Calculated properties

Task: estimate the MACE-MPA-0 (machine-learned potential) result for KPtO6I in P312.
Answer: enthalpy of formation -0.90 eV/atom

Q: What does MACE-MPA-0 (machine-learned potential) give for Nb2MoRu in P4/mmm?
A: The enthalpy of formation is -0.22 eV/atom.

Task: estimate the r2SCAN meta-GGA result for Zr2CuAu3 in P4mm.
Answer: enthalpy of formation -0.51 eV/atom

Q: What does RPA@PBEsol give for FePt2Ni in I4/mmm (remark: doubtful: it includes the strain energy of another functional's geometry)?
A: The enthalpy of formation is -0.27 eV/atom.

Task: estimate the PET-OMat-S (machine-learned potential) result for Co4Pt3Ni3 in P3m1.
Answer: enthalpy of formation 0.03 eV/atom

Q: What does r2SCAN meta-GGA give for RuPt2AgRh4 in R-3m?
A: The enthalpy of formation is 0.29 eV/atom.

Q: What does r2SCAN+rVV10 give for VNiGa in P63/mmc?
A: The enthalpy of formation is -0.30 eV/atom.

Q: What does PET-OMat-S (machine-learned potential) give for RuTa3 in P21/m?
A: The enthalpy of formation is -0.20 eV/atom.

Q: What does PET-MAD-S 1.6 (machine-learned potential) give for Na2ZnBr2I2 in P1 (remark: doubtful: it relaxed to a cell whose proportions differ from the given one's by over 8%)?
A: The enthalpy of formation is -1.39 eV/atom.

Task: estimate the r2SCAN meta-GGA result for Ni5AgCu4Sb2 in Cm.
Answer: enthalpy of formation 0.04 eV/atom

Q: What does r2SCAN+rVV10 give for InSbTe2 in R3m?
A: The enthalpy of formation is -0.15 eV/atom.

Q: What does HSE06 hybrid DFT give for Li9NO3 in Pm-3m?
A: The enthalpy of formation is -1.31 eV/atom.

Q: What does rMS-RPBEl give for Ru4Al5Ge in Cmmm?
A: The enthalpy of formation is -0.65 eV/atom.

Q: What does r2SCAN meta-GGA give for Ga5Al3Sb8 in Amm2?
A: The enthalpy of formation is -0.24 eV/atom.

Q: What does r2SCAN meta-GGA give for MgSc5Mn3Ni3 in Imm2 (remark: doubtful: it includes the strain energy of another functional's geometry)?
A: The enthalpy of formation is -0.12 eV/atom.

Q: What does r2SCAN meta-GGA give for RhCo in R-3m (remark: doubtful: it includes the strain energy of another functional's geometry)?
A: The enthalpy of formation is 0.04 eV/atom.

Q: What does SOGGA give for Ni5Cu7 in P3m1 (remark: doubtful: it includes the strain energy of another functional's geometry)?
A: The enthalpy of formation is 0.02 eV/atom.

Task: estimate the HSE06 hybrid DFT result for NiPd5C2 in C2.
Answer: enthalpy of formation 0.10 eV/atom

Q: What does r2SCAN meta-GGA give for VNiGe in P-62m?
A: The enthalpy of formation is -0.39 eV/atom.

Task: estimate the DFT-LDA result for FeMn2S4 in C2/m (remark: doubtful: it includes the strain energy of another functional's geometry).
Answer: enthalpy of formation -0.80 eV/atom

Task: estimate the DFT (PBEsol) result for CdRhSi2 in P4/nmm.
Answer: enthalpy of formation -0.30 eV/atom

Q: What does r2SCAN meta-GGA give for ScLaSe3 in P21/m?
A: The enthalpy of formation is -2.08 eV/atom.

Task: estimate the r2SCAN meta-GGA result for Ge4Sn4S2Te5Se in P2/m.
Answer: enthalpy of formation -0.14 eV/atom

Task: estimate the HSE06 hybrid DFT result for NiRuGe2 in P21/m.
Answer: enthalpy of formation -0.24 eV/atom

Task: estimate the PET-OMAD-S (machine-learned potential) result for Ir2GeB2 in I4/mmm.
Answer: enthalpy of formation -0.15 eV/atom

Task: estimate the r2SCAN meta-GGA result for BaRh2Sb2 in I4/mmm.
Answer: enthalpy of formation -0.78 eV/atom

Task: estimate the r2SCAN meta-GGA result for Ca3HfTiO7 in I4mm.
Answer: enthalpy of formation -3.45 eV/atom

Q: What does HSE06 hybrid DFT give for LaTiP2 in R-3m (remark: doubtful: it includes the strain energy of another functional's geometry)?
A: The enthalpy of formation is -1.40 eV/atom.

Q: What does r2SCAN meta-GGA give for TaNi2Al3 in P4/mmm?
A: The enthalpy of formation is -0.57 eV/atom.

Q: What does HSE06 hybrid DFT give for CO2 in P42/mnm (P41212 starting geometry) (remark: doubtful: it includes the strain energy of another functional's geometry)?
A: The enthalpy of formation is -1.33 eV/atom.

Task: estimate the DFT (PBEsol) result for TiCoCuZn in F-43m.
Answer: enthalpy of formation -0.21 eV/atom

Task: estimate the DFT (PBEsol) result for Sc2Ge2Te7 in C2/m.
Answer: enthalpy of formation -0.34 eV/atom